DFT results

## ZrC (Fm3̄m), vacancy-mediated Co diffusion, Zr-site species + V_Zr pair, chemical-potential range cut off by elemental precipitation or spontaneous vacancies, stability against other compounds not imposed
RPBE on r²SCAN geometries results
remark: the same calculation in r2SCAN missed its lab check; a lower path may be missing; diffusion in real samples may be far faster
Q with thermal equilibrium vacancies (Zr-rich limit): 8.35 eV
Q with thermal equilibrium vacancies (C-rich limit): 7.48 eV

## TiSi (Pnma), vacancy-mediated La diffusion, on the Si site, paired with a V_Si, axes b < c < a, rich limits from the pure elements or spontaneous vacancy formation, competing phases ignored
r²SCAN results
remark: this method missed its lab check; diffusion in real samples may be far faster
Q with thermal equilibrium vacancies (Ti-rich limit): 1.97 eV
Q with thermal equilibrium vacancies (Si-rich limit): 3.58 eV